Computed values

[r²SCAN+rVV10] RbCuMnF6 in C2/c: total magnetic moment per atom = 0.0 μB/atom
[r²SCAN+rVV10] Ca6GeBi2 in P-62m: total magnetic moment per atom = 0.2 μB/atom